First-principles data

bare tetragonal SrTiO3(001), SrO-ended, ordered monolayer of the sulfonic acid C8H18O3S (R-SO3H → RSO3* + H*, R = octyl, H* on a surface anion), 4.95 molecules per nm², 3 per cell / rev-vdW-DF2 / no. of gauche bonds in tails 0 per cell / mean number of adsorbate–substrate bonds 3.67 per molecule / bond length ⟨r(O_mol–Sr_surf)⟩ 2.70 Å